Computed values

molybdenum (space group Im-3m), pair of off-center substitutional F atoms on Mo sites, 108-atom host supercell by r2SCAN (remark: this method missed its lab check on indium's pairs in Cu and Ag; may include binding to the vacancy beside F; the two sharing one site, which wasn't tried, may be lower; the interaction reaches far, so further shells and periodic images may matter) -> binding energy E_b in the most energetically favorable arrangement identified (positive values indicate attraction) 2.121 eV
tantalum trialuminide (space group I4/mmm), D0₂₂, [111] uniaxial-stress tension (transverse and shear stresses zero) by r2SCAN (remark: past the first instability in r2SCAN) -> transverse strain along [1-10] at 15% tensile strain -1.3 %, transverse strain along [1-10] at 17.5% tensile strain -1.6 %, transverse strain along [1-10] at 20% tensile strain -1.7 %, transverse strain along [1-10] at 22.5% tensile strain -1.8 %, transverse strain along [1-10] at 25% tensile strain -1.9 %, transverse strain along [1-10] at 27.5% tensile strain -1.9 %
amorphous Ta2O5 with 4.7 OH groups/nm², N atom (in C6H18N3Zr; bonded to 2 C and Zr; accepting an H bond from O; one of 3 alike) of the adsorbed product of the step O-H* + Zr(NMe2)4 → O-Zr(NMe2)3* + HNMe2, adsorbate coverage of 0.79 per nm² by PBEsol ΔSCF on r²SCAN+rVV10 geometries (remark: its lab check passed, but had no case like this; one small patch, and a learned potential made the glass; the surface is metastable, as it has a lower form; the product may have lower forms) -> N 1s binding energy (referenced to the vacuum level of the adsorbate-free surface, calibrated to one measured line) 402.72 eV
In3AlAs4 (space group P-43m), gadolinium atom occupying an indium lattice site (Gd_{In}), chemically ordered alloy, elemental reservoirs (Δμ_i = 0 for all species) by r²SCAN+rVV10 with HSE06 band edges (remark: the guest's 4f shell is frozen; not checked against measurements) -> formation energy (E_F = E_g/2) -1.09 eV, most stable charge state with the Fermi level at midgap 0.00 e
elementary step Hf(NH2)Br2* → HfBr2* + NH2* on HfN(100) with mixed Hf/N termination by rev-vdW-DF2 (remark: this method missed its lab check) -> activation barrier relative to the adsorbed reactant 0.99 eV
bare Pt(111), surface Pt atom (bonded to 9 Pt, and to C of the adsorbate; 0.1 Å above the adsorbate-free surface's top heavy atom; one of 5 alike) beside the adsorbed product of the step W(CO)5* → W(CO)4* + CO* (earlier: W(CO)6 dissociates at its bond to CO), coverage 0.94 per nm² by PBEsol ΔSCF on r²SCAN+rVV10 geometries (remark: its lab check passed, but had no case like this; the program warned about the relaxation's electronic state; the product may have lower forms) -> binding energy of the Pt 4f7/2 photoemission line (zero at the Fermi level, calibrated using one measured line) 71.15 eV, platinum 4f7/2 core-electron binding energy shift (ΔCEBE) from the same level in the substrate 0.08 eV
bare Ag(111), ordered monolayer of the sulfonic acid C18H38O3S (R-SO3H → RSO3* + ½ H2, R = octadecyl), 3.47 molecules per nm², 1 per cell by rev-vdW-DF2 (remark: not checked against measurements) -> average reaction energy per adsorbate (uncoated surface and gas as reference, negative = favourable) -2.22 eV, monolayer formation energy per unit area from the uncoated surface and the gas (negative if favourable) -7.7 eV/nm², substrate work function before coating 4.81 eV
(100)-oriented Si0.5Ge0.5 with a bare surface (tilted dimers, p(2×2) superstructure), O atom (bonded to H and C, and to Si of the surface) of intact adsorbed iPrOH, adsorbate coverage of 0.82 per nm² by r²SCAN+rVV10 (remark: one random arrangement of the alloy) -> d(O–H) 0.98 Å, d(O–C) 1.51 Å, length of the O-Si bond to the substrate 1.89 Å, height along the surface normal, measured from the adsorbate-free slab's topmost heavy atom 1.1 Å
clean InP(110), O atom (bonded to O, and to P of the surface) of intact adsorbed O2, adsorbate coverage of 0.68 per nm² by r²SCAN+rVV10 (remark: a bond of the surface opens) -> length of the O–O bond 1.55 Å, length of the O-P bond to the substrate 1.68 Å, height along the surface normal, measured from the adsorbate-free slab's topmost heavy atom 0.4 Å
monoclinic zirconia, iron atom occupying a zirconium lattice site (Fe_{Zr}), charge -2, spin 2, about C1 symmetry, nucleus: O with 3 Zr at 2.11 to 2.21 Å and 1 Fe at 2.24 Å, 2.24 Å from the atom with the most spin, mean of 2 alike by r²SCAN on HSE06 geometries -> electric quadrupole interaction constant eQV_zz/h of O-17 -0.75 MHz, net spin within the atom's Voronoi cell 0.031 electrons
wurtzite zinc oxide (space group P6_3mc), silver atom occupying a zinc lattice site adjacent to a nitrogen atom occupying an oxygen lattice site (Ag_{Zn}–N_{O}), charge 0, spin 1, about C1 symmetry, nucleus: Ag with 1 N at 2.02 Å and 3 O at 2.15 to 2.25 Å, part of the defect, 2.02 Å from the atom with the most spin by r²SCAN on HSE06 geometries (remark: the ground state is unsure) -> net spin within the atom's Voronoi cell 0.429 electrons
diffusion of the interstitial Cu along the Σ9 (221)[1-10] symmetric tilt grain boundary in rock-salt TiN by PBEsol (remark: not checked against measurements; a path might leave an antisite behind) -> E_m along [11-4] 4.73 eV, excess migration barrier over bulk for the easiest direction 0.49 eV, migration barrier in the easiest direction minus the bulk's, plus the segregation energy -5.99 eV